| crystal | space group | theory | energy width ΔE of the hyperbolic window [eV] | average imaginary part of the interband relative permittivity (800–2500 nm) |
|---|---|---|---|---|
| Y4HfN5 | #79 | r2SCAN meta-GGA | 0.00 | 3.0 |
| LaIn | #123 | r2SCAN meta-GGA | 0.00 | 32 |
| ScCuIn2 | #139 | r2SCAN meta-GGA | 0.00 | 40 |
| BaTiTe3 | #20 | r²SCAN+rVV10 | 0.33 | 8.4 |